Relaxed structures from a DFT study of an O vacancy near the interface of amorphous SiO2 on β-Ga2O3(-201)

They can include metastable forms and reference structures, such as a clean host or a free molecule. Learned potentials proposed many of the starting structures, and made any amorphous part.

A periodic cell (Ga60O155Si33, charge +1, net moment 1 μB), relaxed in r2SCAN:
248
Lattice="10.5862 0 0 0.3246 10.5813 0 0 0 27.0751" pbc="T T T"
Ga 7.981 0.861 0.233
Ga 4.144 6.894 0.289
Ga 10.303 2.973 0.643
Ga 1.792 4.833 0.694
O 9.768 1.196 0.777
O 3.542 5.239 0.876
O 5.873 7.279 0.875
O 1.463 3.093 1.122
O 8.955 6.59 1.095
O 2.016 0.343 1.209
Ga 6.494 8.973 1.179
O 3.038 8.075 1.323
O 10.624 8.948 1.283
O 6.96 1.698 1.418
O 6.336 4.508 1.426
O 4.137 2.429 1.474
O 5.181 10.17 1.513
O 9.096 3.922 1.582
O 0.847 6.057 1.677
Ga 4.596 4.144 2.217
Ga 6.652 6.157 2.24
Ga 0.168 0.121 2.257
Ga 5.318 1.267 2.356
Ga 2.498 2.146 2.413
Ga 7.474 3.311 2.352
Ga 3.563 9.641 2.392
Ga 1.593 7.541 2.469
Ga 9.149 8.414 2.471
Ga 9.743 5.481 2.578
O 7.305 8.156 2.854
O 9.496 10.124 3.21
O 0.803 1.555 3.29
O 5.163 5.739 3.341
O 1.715 9.315 3.312
O 3.502 0.766 3.442
O 3.035 3.701 3.417
O 7.98 5.377 3.443
O 5.819 2.928 3.455
O 10.125 7.254 3.518
O 6.385 0.18 3.628
O 8.577 2.323 3.646
O 4.593 8.549 3.628
O 0.204 4.391 3.726
O 2.423 6.523 3.785
Ga 8.046 0.672 4.193
Ga 10.273 2.708 4.228
Ga 6.21 9.128 4.231
Ga 1.909 4.827 4.281
Ga 4.143 6.887 4.292
Ga 1.571 9.429 5.233
Ga 3.431 0.956 5.309
Ga 5.612 3.107 5.279
Ga 7.787 5.246 5.299
Ga 9.989 7.301 5.398
O 3.258 9.842 5.814
O 5.121 1.422 5.854
O 7.313 3.563 5.851
O 9.488 5.619 5.899
O 1.097 7.767 5.86
O 0.072 0.05 5.989
O 6.597 6.444 6.003
O 8.758 8.525 5.982
O 7.915 0.737 6.052
O 2.272 2.163 6.065
O 10.12 2.819 6.084
O 4.452 4.288 6.069
O 1.708 4.929 6.122
O 3.891 7.05 6.114
O 6.054 9.189 6.056
Ga 6.117 0.381 7.129
Ga 0.723 1.567 7.094
Ga 8.322 2.479 7.091
Ga 2.92 3.68 7.136
Ga 10.533 4.545 7.142
Ga 5.081 5.809 7.122
Ga 2.122 6.675 7.119
Ga 7.222 7.945 7.102
Ga 4.26 8.817 7.123
Ga 9.414 10.058 7.05
O 9.523 1.224 8.087
O 3.307 5.425 8.131
O 0.554 6.1 8.126
O 5.482 7.57 8.092
O 2.718 8.217 8.116
O 7.639 9.693 8.073
O 4.877 10.373 8.099
O 6.795 1.895 8.164
O 1.132 3.319 8.166
O 8.974 3.953 8.185
O 10.446 8.954 8.231
O 1.737 0.488 8.304
O 6.133 4.727 8.305
O 8.281 6.823 8.271
O 3.953 2.616 8.365
Ga 7.802 5.165 8.922
Ga 9.96 7.294 8.85
Ga 1.539 9.401 8.871
Ga 3.404 0.953 8.984
Ga 5.621 3.08 8.981
Ga 9.368 1.346 9.941
Ga 3.152 5.535 9.996
Ga 5.293 7.682 9.966
Ga 7.449 9.83 9.956
Ga 0.978 3.429 10.054
O 7.022 8.096 10.393
O 9.179 10.244 10.393
O 4.854 5.972 10.461
O 0.442 1.767 10.573
O 2.663 3.879 10.61
O 9.837 7.315 10.693
O 4.2 8.932 10.673
O 1.334 9.431 10.698
O 5.99 0.383 10.804
O 3.168 1.15 10.79
O 5.634 3.251 10.829
O 7.682 5.211 10.787
O 2.039 6.782 10.751
O 10.376 4.582 10.927
O 8.335 2.295 11.264
Ga 7.993 7.049 11.62
Ga 10.239 9.179 11.619
Ga 0.516 6.185 11.698
Ga 2.714 8.375 11.745
Ga 5.755 4.932 11.819
Ga 1.507 0.704 11.911
Ga 6.442 1.849 11.979
Ga 3.564 2.812 12.026
Ga 8.788 4.143 11.992
Ga 4.683 10.46 11.957
O 8.662 8.66 12.469
O 10.398 0.174 12.648
O 6.384 6.49 12.627
O 2.959 10.008 12.693
O 4.779 1.595 12.789
O 4.212 4.434 12.845
O 0.711 7.86 12.831
Ga 9.139 1.411 12.948
O 1.945 2.312 12.926
O 1.444 5.156 13.009
O 8.982 5.951 12.952
O 3.67 7.285 12.991
O 6.986 3.692 13.165
O 5.718 9.38 13.178
O 7.49 0.751 13.338
O 9.702 3.108 13.351
Ga 3.109 5.699 13.62
Ga 7.494 9.518 13.555
Ga 0.861 3.542 13.741
Ga 5.397 7.646 13.722
Si 8.418 6.571 14.431
Si 0.565 7.878 14.466
O 7.392 7.851 14.537
Si 6.984 3.863 14.828
O 0.866 9.376 14.947
O 1.678 6.854 15.056
O 9.787 7.216 15.052
O 7.793 5.25 15.167
O 0.743 4.189 15.45
O 4.819 7.235 15.396
O 7.649 2.542 15.512
O 5.492 3.964 15.491
O 9.229 0.375 15.603
O 3.145 5.148 15.659
Si 1.506 5.494 15.957
Si 0.465 10.441 16.087
O 1.115 1.153 16.256
Si 8.079 1.253 16.383
O 3.224 2.771 16.409
Si 4.175 4.072 16.404
Si 4.827 8.021 16.766
O 3.872 9.357 16.845
O 6.827 0.343 16.883
O 6.348 8.475 17.165
Si 2.084 2.004 17.268
O 0.936 5.943 17.373
O 0.491 9.575 17.442
O 8.878 1.7 17.706
O 4.478 4.542 17.931
O 4.216 7.112 17.984
Si 6.716 9.798 18.007
O 2.955 1.044 18.207
O 8.023 4.106 18.201
O 1.25 2.961 18.285
Si 3.771 10.108 18.291
O 9.107 6.392 18.692
Si 4.842 5.883 18.807
O 6.442 6.117 18.834
Si 10.731 6.262 18.752
O 5.327 10.152 18.827
Si 8.406 2.691 18.871
Si 0.968 9.204 18.943
O 7.958 9.54 19.031
Si 7.864 5.439 19.111
O 2.559 9.427 19.157
O 0.702 7.657 19.294
O 7.051 2.129 19.578
Si 0.587 3.436 19.695
O 0.51 5.049 19.738
O 9.682 2.816 19.852
O 10.524 10.084 19.855
O 4.263 5.861 20.321
Si 8.976 9.776 20.278
O 7.879 4.958 20.662
O 1.399 3.024 21.007
Si 6.922 1.51 21.08
O 8.089 0.411 21.167
O 5.478 0.83 21.347
O 9.066 8.516 21.306
O 3.299 10.236 21.745
Si 4.36 5.559 21.925
Si 7.27 4.32 22.026
O 7.302 2.703 22.097
Si 4.102 0.785 22.196
O 3.508 2.266 22.179
O 5.705 4.694 22.166
Si 2.301 3.312 22.307
O 2.998 4.769 22.34
O 0.862 8.739 22.515
Si 9.812 8.584 22.746
Si 2.136 9.725 22.815
O 4.489 6.85 22.907
O 8.229 4.864 23.205
O 1.167 0.532 23.313
O 9.289 9.917 23.543
O 9.32 7.278 23.57
O 1.388 3.07 23.659
O 4.45 0.499 23.754
O 3.004 9.111 24.033
Si 8.245 6.18 24.137
O 6.72 6.643 24.237
Si 0.907 1.697 24.372
Si 5.202 7.162 24.358
O 5.492 8.747 24.648
Si 4.326 9.837 24.661
O 9.927 1.509 24.789
Si 8.911 0.22 24.875
O 7.575 0.845 25.547
O 8.663 5.79 25.642
O 4.277 6.652 25.574
O 1.708 1.505 25.789
O 9.541 9.688 26.085
O 1.512 9.549 26.245
O 3.962 10.341 26.162
O 10.724 7.292 26.299
Si 2.162 0.198 26.647
O 10.721 4.694 26.722
Si 10.759 8.836 26.711
Si 9.748 6.068 26.782

A periodic cell (Ga60O155Si33, charge +2), relaxed in r2SCAN:
248
Lattice="10.5862 0 0 0.3246 10.5813 0 0 0 27.0751" pbc="T T T"
Ga 8.011 1.079 0.061
Ga 4.193 6.843 0.213
Ga 10.366 3.043 0.607
O 9.781 1.29 0.696
Ga 1.793 4.913 0.683
O 5.941 7.18 0.833
O 3.556 5.248 0.87
O 1.521 3.16 1.089
O 8.827 6.455 1.112
O 1.931 0.356 1.169
O 6.406 4.355 1.339
O 3.171 8.101 1.319
O 10.456 9.065 1.292
O 7.044 1.585 1.447
O 4.169 2.424 1.478
O 5.123 10.218 1.481
O 9.165 3.897 1.629
O 0.863 6.163 1.664
Ga 5.878 8.652 1.839
Ga 6.872 5.989 2.036
Ga 0.099 0.24 2.193
Ga 4.659 4.141 2.199
Ga 3.433 9.815 2.346
Ga 5.352 1.264 2.362
Ga 2.519 2.228 2.419
Ga 7.543 3.241 2.373
Ga 1.76 7.53 2.481
Ga 9.788 5.505 2.609
Ga 9.194 8.537 2.635
O 7.382 8.233 2.915
O 0.818 1.614 3.243
O 5.3 5.731 3.218
O 1.755 9.293 3.286
O 9.567 10.221 3.321
O 3.478 0.802 3.448
O 3.105 3.731 3.424
O 8.022 5.323 3.439
O 5.867 2.899 3.454
O 4.834 8.512 3.517
O 10.102 7.255 3.553
O 6.409 0.182 3.665
O 8.622 2.354 3.688
O 0.293 4.428 3.717
O 2.583 6.517 3.77
Ga 10.324 2.759 4.243
Ga 8.056 0.734 4.255
Ga 1.991 4.855 4.308
Ga 4.328 6.83 4.283
Ga 6.367 9.149 4.406
Ga 1.583 9.426 5.238
Ga 3.438 0.96 5.332
Ga 5.623 3.103 5.286
Ga 7.782 5.253 5.295
Ga 9.979 7.304 5.441
O 1.113 7.75 5.822
O 3.301 9.813 5.754
O 5.134 1.418 5.864
O 7.318 3.569 5.86
O 9.489 5.611 5.897
O 0.091 0.049 5.998
O 4.462 4.306 6.045
O 6.601 6.478 5.977
O 8.729 8.549 5.966
O 7.913 0.755 6.095
O 2.277 2.174 6.061
O 10.139 2.833 6.09
O 1.731 4.943 6.128
O 3.943 7.066 6.079
O 6.05 9.211 6.155
Ga 0.729 1.577 7.11
Ga 8.324 2.495 7.121
Ga 2.931 3.689 7.148
Ga 5.089 5.82 7.136
Ga 2.132 6.678 7.111
Ga 4.262 8.824 7.146
Ga 9.418 10.074 7.079
Ga 6.111 0.41 7.204
Ga 10.537 4.549 7.157
Ga 7.227 7.948 7.173
O 9.534 1.233 8.099
O 3.324 5.441 8.126
O 0.561 6.111 8.111
O 5.484 7.566 8.114
O 2.713 8.226 8.086
O 7.653 9.703 8.107
O 4.86 10.387 8.116
O 6.799 1.918 8.193
O 1.147 3.328 8.17
O 8.985 3.961 8.195
O 10.458 8.94 8.21
O 1.751 0.484 8.293
O 6.15 4.732 8.295
O 8.305 6.813 8.266
O 3.965 2.622 8.358
Ga 7.811 5.166 8.944
Ga 9.977 7.293 8.873
Ga 1.541 9.405 8.878
Ga 3.399 0.971 9.008
Ga 5.619 3.104 9.006
Ga 9.378 1.348 9.967
Ga 3.159 5.538 10.006
Ga 5.301 7.675 10
Ga 7.467 9.824 10.003
Ga 0.987 3.431 10.069
O 7.039 8.081 10.388
O 9.206 10.234 10.388
O 4.865 5.958 10.46
O 0.462 1.763 10.568
O 2.678 3.877 10.605
O 2.035 6.786 10.735
O 9.841 7.312 10.704
O 4.202 8.934 10.67
O 1.338 9.425 10.698
O 5.995 0.386 10.813
O 3.173 1.159 10.805
O 5.634 3.255 10.844
O 7.688 5.208 10.796
O 10.379 4.582 10.928
O 8.34 2.291 11.275
Ga 7.998 7.045 11.639
Ga 10.248 9.178 11.638
Ga 0.526 6.181 11.706
Ga 2.716 8.377 11.746
Ga 5.753 4.929 11.844
Ga 1.512 0.714 11.931
Ga 6.448 1.851 11.996
Ga 3.568 2.821 12.049
Ga 8.791 4.138 12.002
Ga 4.687 10.465 11.973
O 8.657 8.669 12.467
O 6.382 6.498 12.624
O 10.402 0.179 12.651
O 2.961 10.008 12.695
O 4.783 1.597 12.8
O 0.711 7.857 12.833
O 1.947 2.319 12.933
O 4.208 4.443 12.86
Ga 9.142 1.406 12.99
O 1.453 5.153 13.007
O 8.98 5.947 12.962
O 3.672 7.281 12.974
O 6.983 3.692 13.167
O 5.724 9.378 13.178
O 7.488 0.745 13.343
O 9.705 3.107 13.358
Ga 3.107 5.711 13.649
Ga 7.497 9.512 13.578
Ga 5.392 7.648 13.722
Ga 0.862 3.547 13.753
Si 8.419 6.561 14.447
O 7.394 7.844 14.544
Si 0.565 7.87 14.472
Si 6.976 3.856 14.834
O 0.859 9.369 14.947
O 1.684 6.846 15.051
O 9.791 7.204 15.06
O 7.786 5.241 15.174
O 4.796 7.227 15.381
O 7.64 2.529 15.504
O 5.481 3.95 15.486
O 0.729 4.192 15.455
O 9.208 0.363 15.58
O 3.136 5.134 15.66
Si 1.5 5.491 15.965
Si 0.445 10.435 16.082
O 1.089 1.152 16.235
Si 8.058 1.235 16.374
O 3.207 2.75 16.391
Si 4.162 4.046 16.397
Si 4.795 8.009 16.756
O 3.836 9.341 16.838
O 6.805 0.325 16.866
O 6.315 8.465 17.157
Si 2.058 1.996 17.252
O 0.929 5.951 17.373
O 0.459 9.579 17.441
O 8.859 1.672 17.697
O 4.461 4.512 17.924
O 4.183 7.086 17.959
Si 6.683 9.789 17.998
O 2.913 1.03 18.199
O 7.979 4.072 18.186
O 1.221 2.962 18.258
Si 3.736 10.096 18.283
Si 10.703 6.252 18.744
O 9.079 6.361 18.665
Si 4.819 5.863 18.784
O 6.417 6.104 18.808
O 5.293 10.148 18.814
Si 8.377 2.662 18.861
Si 0.934 9.196 18.94
O 7.921 9.532 19.029
Si 7.833 5.413 19.085
O 2.526 9.412 19.153
O 0.656 7.652 19.292
O 7.029 2.082 19.569
Si 0.558 3.426 19.671
O 0.481 5.038 19.729
O 9.655 2.803 19.837
O 10.488 10.069 19.859
O 4.238 5.843 20.295
Si 8.941 9.754 20.275
O 7.841 4.933 20.638
O 1.379 3.006 20.975
Si 6.892 1.475 21.075
O 8.062 0.379 21.186
O 9.024 8.484 21.297
O 5.455 0.787 21.363
O 3.276 10.206 21.737
Si 4.332 5.545 21.894
Si 7.233 4.293 21.997
O 3.484 2.251 22.146
O 7.261 2.678 22.083
Si 4.067 0.767 22.19
O 5.674 4.683 22.157
Si 2.281 3.301 22.268
O 2.972 4.759 22.317
O 0.829 8.714 22.481
Si 9.788 8.538 22.722
Si 2.097 9.702 22.785
O 4.461 6.85 22.863
O 8.197 4.827 23.179
O 1.123 0.513 23.27
O 1.362 3.063 23.621
O 9.332 7.223 23.556
O 9.258 9.853 23.557
O 4.366 0.5 23.767
O 2.93 9.088 24.03
Si 8.223 6.148 24.092
O 6.722 6.684 24.16
Si 0.862 1.691 24.309
Si 5.194 7.163 24.294
O 5.431 8.745 24.624
O 9.877 1.517 24.71
Si 4.252 9.817 24.65
Si 8.824 0.265 24.794
O 7.504 0.989 25.415
O 4.303 6.596 25.518
O 8.584 5.72 25.613
O 1.629 1.5 25.753
O 9.349 9.825 26.138
O 1.343 9.563 26.241
O 3.849 10.29 26.155
O 10.486 7.373 26.329
Si 2.052 0.181 26.596
O 10.71 4.763 26.724
Si 10.561 8.914 26.728
Si 9.627 6.056 26.768

A periodic cell (Ga60O155Si33, charge +2), relaxed in HSE06:
248
Lattice="10.5862 0 0 0.3246 10.5813 0 0 0 27.0751" pbc="T T T"
Ga 8.026 1.573 0.048
Ga 4.239 6.774 0.218
Ga 10.399 2.908 0.396
O 8.629 3.303 0.614
O 9.895 1.127 0.654
Ga 1.772 4.892 0.763
O 3.531 5.233 0.928
O 5.98 7.138 0.87
O 8.879 6.13 1.113
O 1.969 0.362 1.212
O 1.409 3.168 1.213
O 6.306 4.328 1.331
O 3.266 8.073 1.315
O 10.407 9.05 1.322
O 6.961 1.466 1.491
O 4.115 2.408 1.504
O 5.104 10.177 1.515
O 0.898 6.2 1.739
Ga 5.886 8.625 1.852
Ga 6.866 5.913 2.03
Ga 0.076 0.285 2.151
Ga 7.458 3.159 2.222
Ga 4.616 4.107 2.251
Ga 5.308 1.233 2.365
Ga 2.489 2.196 2.449
Ga 3.442 9.82 2.366
Ga 1.899 7.524 2.47
Ga 9.848 5.727 2.718
Ga 9.189 8.69 2.711
O 7.408 8.282 2.919
O 0.831 1.577 3.303
O 5.34 5.689 3.269
O 1.814 9.243 3.3
O 3.069 3.711 3.45
O 8.082 5.239 3.362
O 9.605 10.324 3.384
O 3.487 0.79 3.482
O 8.65 2.433 3.521
O 5.829 2.884 3.458
O 4.876 8.474 3.546
O 0.262 4.432 3.624
O 10.023 7.356 3.629
O 6.396 0.206 3.716
O 2.633 6.494 3.792
Ga 8.028 0.847 4.213
Ga 10.327 2.765 4.216
Ga 1.967 4.859 4.298
Ga 4.378 6.806 4.318
Ga 6.378 9.165 4.421
Ga 7.786 5.234 5.243
Ga 1.603 9.416 5.237
Ga 5.615 3.1 5.283
Ga 3.448 0.951 5.355
Ga 9.974 7.327 5.52
O 7.328 3.556 5.813
O 9.492 5.605 5.848
O 1.125 7.742 5.821
O 3.31 9.808 5.774
O 5.134 1.426 5.892
O 0.121 0.029 6.026
O 6.622 6.465 5.959
O 8.728 8.567 6.006
O 7.946 0.8 6.061
O 2.292 2.165 6.087
O 10.146 2.832 6.053
O 4.468 4.3 6.062
O 1.716 4.932 6.112
O 3.958 7.056 6.101
O 6.058 9.209 6.171
Ga 0.736 1.573 7.103
Ga 8.319 2.498 7.108
Ga 10.536 4.549 7.139
Ga 5.099 5.814 7.139
Ga 2.139 6.677 7.114
Ga 9.424 10.098 7.072
Ga 6.105 0.416 7.218
Ga 2.932 3.686 7.151
Ga 7.228 7.954 7.178
Ga 4.269 8.822 7.16
O 9.537 1.249 8.094
O 3.312 5.435 8.127
O 0.542 6.126 8.073
O 5.497 7.559 8.116
O 2.712 8.227 8.087
O 7.655 9.732 8.107
O 4.856 10.391 8.125
O 6.798 1.931 8.179
O 1.136 3.335 8.164
O 8.978 3.974 8.155
O 10.457 8.947 8.212
O 1.749 0.49 8.308
O 6.159 4.732 8.292
O 8.313 6.817 8.258
O 3.965 2.628 8.375
Ga 7.818 5.171 8.934
Ga 9.979 7.303 8.878
Ga 1.541 9.408 8.875
Ga 3.395 0.977 9.014
Ga 5.623 3.108 9.007
Ga 9.393 1.34 9.965
Ga 3.165 5.529 10.01
Ga 5.316 7.665 10.006
Ga 7.478 9.825 10.006
Ga 0.992 3.429 10.065
O 7.053 8.079 10.375
O 9.217 10.232 10.383
O 4.871 5.949 10.452
O 0.47 1.764 10.565
O 2.679 3.872 10.606
O 2.048 6.774 10.746
O 9.854 7.305 10.704
O 4.22 8.919 10.681
O 1.344 9.406 10.695
O 6.011 0.379 10.824
O 3.176 1.155 10.81
O 5.663 3.257 10.841
O 7.709 5.21 10.784
O 10.393 4.582 10.928
O 8.355 2.288 11.271
Ga 8.003 7.043 11.637
Ga 10.258 9.175 11.64
Ga 0.536 6.181 11.71
Ga 2.729 8.372 11.745
Ga 5.753 4.923 11.847
Ga 1.519 0.714 11.938
Ga 6.453 1.85 11.998
Ga 8.802 4.139 11.992
Ga 4.693 10.463 11.975
Ga 3.562 2.816 12.061
O 8.656 8.67 12.45
O 10.405 0.184 12.637
O 6.379 6.5 12.607
O 2.966 10.005 12.684
O 4.785 1.597 12.789
O 4.205 4.441 12.849
O 0.705 7.854 12.842
O 1.943 2.32 12.938
Ga 9.145 1.412 12.973
O 1.455 5.153 13.016
O 8.973 5.944 12.958
O 3.674 7.275 12.983
O 6.981 3.686 13.171
O 5.728 9.374 13.177
O 7.501 0.74 13.337
O 9.711 3.108 13.346
Ga 7.499 9.511 13.564
Ga 3.109 5.706 13.652
Ga 5.396 7.646 13.724
Ga 0.86 3.55 13.758
Si 8.416 6.557 14.439
O 7.399 7.84 14.524
Si 0.558 7.87 14.479
Si 6.975 3.852 14.836
O 0.842 9.371 14.953
O 1.674 6.848 15.06
O 9.784 7.198 15.054
O 7.781 5.24 15.164
O 4.805 7.237 15.386
O 7.642 2.53 15.51
O 5.482 3.95 15.49
O 0.738 4.195 15.456
O 9.228 0.383 15.614
O 3.14 5.139 15.654
Si 1.503 5.492 15.969
Si 0.457 10.434 16.103
O 1.114 1.137 16.277
Si 8.068 1.248 16.394
O 3.206 2.772 16.416
Si 4.168 4.061 16.407
Si 4.814 8.015 16.761
O 3.856 9.344 16.845
O 6.818 0.333 16.874
O 6.336 8.472 17.137
Si 2.084 1.99 17.284
O 0.943 5.939 17.382
O 0.477 9.556 17.444
O 8.852 1.694 17.719
O 4.478 4.537 17.924
O 4.214 7.102 17.976
Si 6.702 9.784 17.992
O 2.976 1.036 18.202
O 8.021 4.103 18.181
O 1.253 2.934 18.308
Si 3.763 10.093 18.29
O 9.114 6.376 18.692
Si 4.845 5.877 18.797
O 6.442 6.117 18.808
Si 10.734 6.251 18.76
O 5.319 10.125 18.819
Si 8.39 2.697 18.875
Si 0.953 9.193 18.945
O 7.942 9.517 19.009
Si 7.859 5.434 19.088
O 2.54 9.434 19.154
O 0.703 7.646 19.299
O 7.027 2.154 19.579
Si 0.58 3.425 19.706
O 0.518 5.037 19.739
O 9.67 2.821 19.848
O 10.496 10.065 19.846
O 4.27 5.847 20.31
Si 8.946 9.767 20.259
O 7.848 4.938 20.629
O 1.379 3.016 21.028
O 8.051 0.407 21.129
Si 6.894 1.513 21.069
O 5.447 0.844 21.349
O 9.027 8.521 21.302
O 3.273 10.233 21.757
Si 4.354 5.544 21.909
Si 7.256 4.31 21.997
O 7.286 2.696 22.093
Si 4.082 0.774 22.21
O 3.478 2.249 22.232
O 5.697 4.687 22.168
Si 2.286 3.31 22.319
O 2.994 4.76 22.333
O 0.818 8.777 22.503
Si 9.771 8.622 22.736
Si 2.106 9.726 22.813
O 4.488 6.84 22.89
O 8.234 4.88 23.144
O 1.167 0.534 23.343
O 9.224 9.962 23.504
O 9.334 7.302 23.569
O 1.369 3.081 23.677
O 4.44 0.444 23.757
O 2.945 9.087 24.038
Si 8.26 6.187 24.076
O 6.754 6.695 24.188
Si 5.216 7.131 24.326
Si 0.862 1.708 24.362
O 5.407 8.701 24.717
Si 4.266 9.808 24.668
O 9.887 1.525 24.77
Si 8.841 0.241 24.855
O 7.554 0.971 25.502
O 4.355 6.497 25.536
O 8.664 5.706 25.564
O 1.59 1.518 25.836
O 9.44 9.666 25.995
O 3.851 10.35 26.144
O 10.543 7.302 26.442
O 1.406 9.501 26.352
Si 2.056 0.175 26.638
O 0.212 4.717 26.729
Si 9.684 5.958 26.747
Si 10.581 8.869 26.758
